Simulation summary

Compound & Symmetry & Method & Remark & ΔE relative to the P422 configuration [meV atom⁻¹] \\
\hline
orthorhombic Ag3AuIn8 & Ibam & HSE06 hybrid DFT & doubtful: it includes the strain energy of another functional's geometry & -1.157 \\